Simulation summary

crystal & space group & system & method & remark & result \\
\hline
γ-indium(II) selenide & R3m, No. 160 & substitutional C impurity at the Se site, lattice site of multiplicity 3 and Wyckoff letter a, bonded to 3 In, bond lengths averaging 2.65 Å & DD-RSH-CAM & a further charge may be stable & highest stable defect charge state 0.00 e; lowest thermodynamically stable charge state -1 e \\
transition state 3 for aqueous-phase rupture of the Si–N bond by H₂O with H$_3$PO$_4$ assistance in a Si(NHSiH$_3$)$_2$(NH$_2$)-NH$_2$ cluster representing silicon nitride & - & 3 further explicit waters, etchant at 1 mol/L, associative path; at this point: Si-O forms & B3LYP-D4/C-PCM & - & r(Si–N_leaving) 1.938 angstrom; magnitude of the unstable-mode frequency 93 cm^-1; length of the forming Si–O bond 2.433 angstrom; angle of the bond being formed to the leaving-group bond 74 deg \\
alpha-aluminium oxide & - & substitutional Na impurity at the Al site, defect charge -2, conc. 1E20 cm-3, w/o free-carrier scattering, directional avg. & HSE06 (partly with r²SCAN force constants) + T-matrix and Boltzmann transport & the same calculation in r2SCAN missed its lab check on dopants that give free carriers; the defect's scattering is probably a little low & k$_L$ (T = 300 K, boundary scattering length 20 nm) 11.2 W/(m K); k$_L$ (T = 300 K, boundary scattering length 100 nm) 18.3 W/(m K); k$_L$ (T = 300 K, boundary scattering length 1000 nm) 27.0 W/(m K) \\
amorphous InGaZnO4 (cooled at 3 K/ps) & - & In atom (bonded to 6 O; to 5 O without the defect; 2.69 Å from the defect) at interstitial H (charge +1; as a hydroxyl; nearest metals Zn at 2.4 Å, In at 2.7 Å, Zn at 2.9 Å, Ga at 3.0 Å and Zn at 3.0 Å) & LAK on r²SCAN geometries & such values missed their lab check, which had only other elements; a learned potential made the glass; includes a lasting rearrangement of the glass & ¹¹⁵In NQCC (C_Q) 197 MHz \\
MoCl$_4$ on O-precovered Mo(110) (10.7 O/nm²) & - & A = 1.12 nm² & rev-vdW-DF2 & it may split as it lands; a ligand has nearly left the adsorbed molecule; the layer has a lower arrangement that the search missed & net Bader charge of the adsorbate -0.66 e; work function shift upon adsorption 0.35 eV; highest-frequency harmonic mode of the adsorbate 363 cm^-1 \\
zinc-blende BP & F-43m & Be on B's site, charge -1 & r²SCAN & - & Be–P distance to the 4 nearest P neighbors 2.04 angstrom; spring constant along the Be–P axis for each of the 4 nearest P atoms 9.2 eV/Å² \\
added Na atom in a-MgSiO$_3$ & - & charge state +1, averaged over the lowest-energy site in each cell & r²SCAN & this method missed its lab check; a learned potential made the glass & shortest Na–X distance (X = any atom) 2.25 angstrom \\
bare W(110) versus amorphous Si$_3$N$_4$ with surface densities of 4.3 nm⁻² NH$_2$ and 4.3 nm⁻² NH & - & initial uptake of tetrakis(tert-butoxo)hafnium after the inhibitor butanal (100 Pa; a full layer wherever it stays), precursor supplied at 10 Pa & transition-state theory on r²SCAN+rVV10 (no better than guessing on published processes) & this method missed its lab check on sticking probabilities; first steps on ideal surfaces, not a film's selectivity; one patch of a glass that a learned potential made; the slab has a lower form; this approach missed its lab check on selectivity; uptake on W(110) may be too high & log10(R_W(110)/R_Si$_3$N$_4$) for uptake at 150 °C -30.2; log10(R_W(110)/R_Si$_3$N$_4$) for uptake at 250 °C -25.3; log10(R_W(110)/R_Si$_3$N$_4$) for uptake at 350 °C -21.3 \\
IrSrP & P2$_1$3, No. 198 & r2SCAN lattice parameters and atomic positions & r²SCAN + Boltzmann transport with a constant mean free path & this method missed its lab check & ordinary low-field Hall coefficient R$_H$ at 295 K (negative for electrons) 9.69 ×10⁻¹⁰ m³/C \\
reactant complex of the gas-phase oxidative addition RhCp + NH3 → RhH(NH2)Cp & - & spin triplet & ωB97X-D3(BJ) & - & entropy relative to the separated reactants at 298 K and 1 bar -108.4 J/(mol K); Hirshfeld charge of the first reactant fragment -0.20 e; α minus β electron population on the first reactant's atoms 1.94 \\
O vacancy plus 2 extra H atoms near the interface between (001)-oriented bixbyite In$_2$O$_3$ and an amorphous Al$_2$O$_3$ overlayer & - & in bixbyite In$_2$O$_3$, 7.3 Å from interface 1 & TASK & one site in one model; a metastable level in HSE06; the passivant doesn't stay bonded at the defect; an unsure charge correction; the same calculation in HSE06 missed its lab check & ε(+4/+3) relative to the valence band maximum of bixbyite In$_2$O$_3$ 2.18 eV \\
Sn$_2$RhCa & Cmcm, No. 63 & r2SCAN-relaxed structure, a < c < b & r²SCAN + Boltzmann transport with a constant relaxation time & this method missed its lab check on Hall coefficients for a constant mean free path; a component's sign depends on the scattering that is assumed & normal Hall coefficient at 295 K (low field along a, negative for n-type conduction) 2.10 ×10⁻¹⁰ m³/C; normal Hall coefficient at 295 K (low field along b, negative for n-type conduction) 5.41 ×10⁻¹⁰ m³/C; low-field ordinary Hall coefficient R$_H$ at 295 K for B ∥ c 3.61 ×10⁻¹⁰ m³/C; ordinary R$_H$ at 295 K (low-field limit, directional average, negative if electron-like) 3.71 ×10⁻¹⁰ m³/C \\
β-Si$_3$N$_4$(0001) covered with NH$_2$ (6.0 nm⁻²) and NH (6.0 nm⁻²) & - & band of the rock of CH3 bonded to C (the higher in wavenumber of 2 such; 2 modes per cell) at the reacting site after the step N-H* + Hf(MeCp)2Me(OMe) → N-Hf(MeCp)2(OMe)* + CH4, simulation cell of 1.5 nm² & r²SCAN+rVV10 & such values missed their lab check in r2SCAN+rVV10; the product may have lower forms & intensity-weighted band center in the harmonic approximation 1042 cm^-1; ν̃_harm with H replaced by ²H 860 cm^-1 \\
HfO$_2$-covered Ge(001) & - & Hf atom (bonded to 7 O at 2.05 to 2.44 Å; 2.5 Å into the amorphous HfO2 from the interface) in a stack & HSE06 & one small model of the interface & IAO-derived net atomic charge q(Hf) in the ground state 1.58 e \\
CHOH* → CH* + OH* step on the Ni/Si-terminated NiSi(010) slab (bulk axes ordered b < a < c) & - & - & harmonic transition-state theory on rev-vdW-DF2 & this method missed its lab check on barriers & log₁₀ of the forward rate constant k$_f$ (s⁻¹) at 200 °C 10.6; log₁₀ of the forward rate constant k$_f$ (s⁻¹) at 300 °C 11.1; log₁₀ of the forward rate constant k$_f$ (s⁻¹) at 400 °C 11.4; log10 k$_b$ (s⁻¹ per site, unit coverages) at 300 °C -2.2 \\
amorphous In-Ga-Zn oxide (In:Ga:Zn = 10:1:1) & - & In atom (neighbours O at 2.06, 2.15, 2.20 and 2.23 Å; H at 1.93 Å; nearest metal Zn at 2.95 Å; 1.87 Å from the defect) at an O vacancy holding two H (charge +2; as one H on metal and a hydroxyl; the missing O was bonded to 3 In and 1 Zn; nearest metals In at 1.9 Å, In at 2.3 Å, Zn at 2.6 Å, In at 2.8 Å and In at 3.4 Å) & r²SCAN & such values missed their lab check, which had only other elements; a learned potential made the glass & ¹¹⁵In NQCC (C_Q) 286 MHz; asymmetry parameter η of the electric field gradient tensor 0.43 \\
V_O with 2 added H near the a-HfO$_2$/a-InGaZnO$_4$ interface & - & d$_{int}$ = 5.7 Å (in a-HfO$_2$, from interface #1) & r²SCAN & one site in one model; a lower structure may be missing; not checked against measurements & passivation energy gain relative to 2 free H atoms (positive = bound), for charge +2 both with and without the added atoms 4.65 eV \\
Si$_4$O$_5$N$_2$ glass & - & reaction Si-O + H2O → Si-OH + H-O of one molecule with one Si-O bond, attack on Si bonded to 3 O and 1 N, cleaving one typical 1.62 Å bond to O that bridges 2 Si at 124° & r²SCAN+rVV10 & barely checked against measurements; a learned potential made the glass; probably about 0.2 eV too low, to judge by coupled cluster on molecules; the attacked bond doesn't fully break; a higher saddle may lie on the way & relative TS energy ΔE$_{TS}$ (w.r.t. the gas-phase reactant and guest-free glass) 1.31 eV; activation barrier ΔE‡ referenced to the molecule's most stable precursor state at the bond 1.87 eV \\
MoO2Cl2 adsorbed on Si(100)-(2×1), with one H on each dimer atom & - & coverage 0.85 per nm², intact & HSE06-D3//r²SCAN+rVV10 & not checked against measurements; at best metastable, as a reacted form is lower in r2SCAN+rVV10 & adsorption energy E$_{ads}$ (negative = exothermic) -0.65 eV \\
amorphous In$_3$GaZn$_2$O$_8$ with an amorphous HfO$_2$ overlayer & - & Hf atom (bonded to 6 O at 1.98 to 2.51 Å; 2.5 Å from the defect's centre; 2.5 Å into the amorphous HfO2 from the interface) at interstitial H (charge +1; 0.2 Å into the amorphous HfO2 from the interface) in a stack & r²SCAN ΔSCF on HSE06 geometries & atoms' shifts narrowly missed their lab check; one small model of the interface; the frozen core made Hf's shifts 21% too large in test molecules & XPS binding-energy shift of Hf 4f from the same atom's defect-free value 0.43 eV \\
single Ru adatom on Cu(110) with both in-plane lattice constants reduced by 3% & - & - & RPBE & the same calculation in r2SCAN+rVV10 missed its lab check on metal adatoms; the adatom is metastable, as it's lower once it enters or rearranges the surface & atomic adsorption energy with respect to the isolated atom (negative means binding) -3.725 eV \\
titanium monosilicide & Pnma, No. 62 & migration of the B interstitial, at the highest-energy transition state for diffusion along [010], B coordinated by 2 Ti and 2 Si & r²SCAN & - & partial charge on boron from Bader analysis -1.65 e; B Bader volume 13.0 Å³ \\
iridium & Fm$\bar{3}$m, No. 225 & vacancy-mediated jump of one Si solute atom into an adjacent vacant Ir site, migration path of 2.72 Å, initial-to-final site vector (0, 0.5, 0.5) in crystal coordinates & r²SCAN & not checked against measurements & migration energy E$_m$ 0.18 eV \\
otherwise H-covered Si(001)-2×1 with rebonded SB steps & - & reaction PH3(g) → PH2* + H* (dissociative adsorption) at two neighbouring rebonded atoms at a step's foot (bare Ge and bare Ge), 4.73 nm² cell & rev-vdW-DF2//r²SCAN+rVV10 & r2SCAN+rVV10 missed its lab check on barriers & E$_a$ (relative to the adsorbed state) 0.28 eV; saddle-point energy relative to the separated reactants -0.72 eV; reverse activation energy 1.13 eV \\